Simulation summary

We ran one-shot HSE06 on r2SCAN+rVV10 orbitals and geometries on a free-standing (001) film of 4 cation layers cut from tetragonal (P42/nmc) ZrO2 (indexed on a 3.6 × 3.6 × 5.2 Å cell, with 2 H2O taken up on each face per 26 Å² cell) (remark: the same calculation in r2SCAN+rVV10 missed its lab check; it may have no barrier to the lower form; only metastable) and found that its surface energy (mean of both faces, relative to the crystal and free H2O at 0 K) is 0.2 J/m2 and its energy change from the bare film (per H2O taken up, negative if favorable) is -0.867 eV. We ran r2SCAN+rVV10 on an unsupported (001) nanosheet comprising 6 cationic layers of t-Hf0.5Zr0.5O2 (P42/nmc) (3.6 × 3.6 × 5.2 Å cell setting, Hf/Zr ordered in alternate layers, substitutional NH on 1 O site(s) per 26 Å² of each surface) (remark: not checked against measurements; it may have no barrier to the lower form; only metastable) and found that its surface energy (mean of both faces, relative to the crystal and free NH3 and H2O at 0 K) is 2.3 J/m2, its energy relative to the bulk monoclinic (P21/c) phase and free NH3 and H2O at 0 K is 720.1 meV per cation and its energy above the lowest structure found for this film is 11 meV per cation. Experiment gives Co (Fm-3m) a mean surface energy of 1.95 J/m² (solid-vapour, near melting point). When the (223) Co surface (space group Fm-3m) (unreconstructed (111) vicinal) is calculated with DFT (PBEsol) (remark: not checked against measurements), the surface energy is 2.7 J/m2. As measured, W (Im-3m) has a mean surface energy of 2.9 J/m² (crystal-vapor). When the (100) W surface (space group Im-3m) (no reconstruction) is calculated with LDA on rescaled PBEsol geometries (remark: not checked against measurements), the surface energy is 4.4 J/m2. We ran r2SCAN+rVV10 on an unsupported (100) nanosheet comprising 6 cationic layers of antipolar Pbca-HfO2 (indices based on a 10.0 × 5.2 × 5.0 Å unit cell, bare surfaces) (remark: not checked against measurements; it may have no barrier to the lower form; only metastable) and found that its surface energy (mean of both faces) is 2.4 J/m2, its energy relative to the bulk monoclinic (P21/c) phase is 672.4 meV per cation, its energy above the lowest structure found for this film is 101 meV per cation and its magnitude of the difference between its faces' vacuum levels is 0.00 eV. We ran LDA on r2SCAN+rVV10 geometries on a freestanding (-201)-oriented film of θ-phase Al2O3 (C2/m, 6 cation layers thick) (Miller indices referred to a 11.8 × 2.9 × 5.6 Å cell, 2×1 surface cell, 4 H2O adsorbed per 41 Å² cell on each surface) (remark: the same calculation in r2SCAN+rVV10 missed its lab check) and found that its surface energy (mean of both faces, relative to the crystal and free H2O at 0 K) is -1.3 J/m2 and its energy change from the bare film (per H2O taken up, negative if favorable) is -1.734 eV.